First-principles data

Q: What does DFT-r2SCAN give for a neutral Ni monovacancy in GeNi8Si7 [P-1] (Ni-rich regime)?
A: The E_f is 1.72 eV.

Task: estimate the r2SCAN+U result for a neutral Ni monovacancy in B-site ordered inverse spinel nickel ferrite [P4_122] (Ni-rich regime).
Answer: E_f 4.40 eV

Q: What does DFT-r2SCAN give for a neutral Te monovacancy in Cu2HgS3SnTe [Cm] (Te-rich regime)?
A: The E_f is 1.00 eV.

Task: estimate the DFT-r2SCAN result for a neutral Al monovacancy in chalcopyrite silver aluminum selenide (Al-rich regime).
Answer: E_f 4.97 eV

Q: What does DFT-r2SCAN give for a neutral O vacancy in ilmenite CdTiO3 [R-3] (O-rich)?
A: The E_f is 4.51 eV.

Q: What does DFT-r2SCAN give for a neutral O monovacancy in bismuth silicon oxide [I23] (O-rich regime)?
A: The E_f is 3.28 eV.

Task: estimate the DFT-r2SCAN result for a neutral N monovacancy in MgN3Zr2 [Pnma] (N-rich regime).
Answer: E_f 3.96 eV

Q: What does r2SCAN+U give for a neutral O monovacancy in MnO7Sr3Ti [I4mm] (O-rich regime)?
A: The E_f is 2.14 eV.

Q: What does r2SCAN+rVV10 give for a neutral Cu monovacancy in AsCu3Te4 [I-42m] (Cu-rich regime)?
A: The E_f is 0.34 eV.

Q: What does DFT-r2SCAN give for a neutral O monovacancy in cubic potassium tantalate (O-rich regime)?
A: The E_f is 6.06 eV.

Task: estimate the DFT-r2SCAN result for a neutral Al vacancy in TmRhAl [Pnma] (Al-rich).
Answer: E_f 2.49 eV

Q: What does DFT-r2SCAN give for a neutral O vacancy in BaLaMgRuO6 [R3] (O-rich)?
A: The E_f is 3.86 eV.

Q: What does DFT-r2SCAN give for a neutral Fe monovacancy in Heusler Fe2MnSi (Fe-rich regime)?
A: The E_f is 0.80 eV.

Q: What does DFT-r2SCAN give for a neutral Ca vacancy in NaCaPt2Ge [C2] (Ca-rich)?
A: The E_f is 3.26 eV.

Task: estimate the r2SCAN+rVV10 result for a neutral Se monovacancy in CdSeTe4Zn4 [Imm2] (Se-rich regime).
Answer: E_f 3.22 eV

Task: estimate the r2SCAN+rVV10 result for a neutral Hf monovacancy in Cu2Hf3Se8Tl2 [C2/m] (Hf-rich regime).
Answer: E_f 5.37 eV

Task: estimate the DFT-r2SCAN result for a neutral N vacancy in Ti3TlN [Pm-3m] (N-rich).
Answer: E_f 4.03 eV

Task: estimate the r2SCANh result for a neutral Se monovacancy in CdMgSe2 [P-4m2] (Se-rich regime).
Answer: E_f 3.62 eV

Q: What does DFT-r2SCAN give for a neutral Sc monovacancy in CaPd6Sc5 [Cmmm] (Sc-rich regime)?
A: The E_f is 1.96 eV.

Q: What does r2SCAN+U give for a neutral vanadium monovacancy in GaO9V3 [C2/c] (V-rich regime)?
A: The E_f is 10.50 eV.

Q: What does DFT-r2SCAN give for a neutral O monovacancy in HfMoO4 [C2/m] (O-rich regime)?
A: The E_f is 4.65 eV.

Task: estimate the r2SCAN+rVV10 result for a neutral Ag monovacancy in Ag2GeS2Te [Cmc2_1] (Ag-rich regime).
Answer: E_f 0.64 eV

Q: What does DFT-r2SCAN give for a neutral O monovacancy in IrO4Ta [Cmmm] (O-rich regime)?
A: The E_f is 4.13 eV.

Task: estimate the DFT-r2SCAN result for a neutral Nd monovacancy in Ir4Nd11Tl9 [Cmmm] (Nd-rich regime).
Answer: E_f 1.48 eV

Task: estimate the r2SCAN+rVV10 result for a neutral Ba monovacancy in BaPd2Zn3 [P6/mmm] (Ba-rich regime).
Answer: E_f 2.49 eV

Q: What does DFT-r2SCAN give for a neutral Te monovacancy in GeInTe [R-3m] (Te-rich regime)?
A: The E_f is 1.94 eV.

Task: estimate the DFT-r2SCAN result for a neutral O monovacancy in CaCu3Ir4O12 [Im-3] (O-rich regime).
Answer: E_f 3.24 eV

Q: What does DFT-r2SCAN give for a neutral Hf monovacancy in zircon-type hafnium silicate (Hf-rich regime)?
A: The E_f is 20.23 eV.

Q: What does r2SCAN+U give for a neutral O monovacancy in Lu2MnO6Ti [P2_1/c] (O-rich regime)?
A: The E_f is 6.42 eV.

Task: estimate the DFT-r2SCAN result for a neutral In vacancy in Y3InO6 [R-3] (In-rich).
Answer: E_f 9.02 eV

Task: estimate the DFT-r2SCAN result for a neutral Pt monovacancy in Mg5Pt3 [C2/m] (Pt-rich regime).
Answer: E_f 1.88 eV

Q: What does DFT-r2SCAN give for a neutral Na monovacancy in Au8CaCs4Na3 [Pm] (Na-rich regime)?
A: The E_f is 0.96 eV.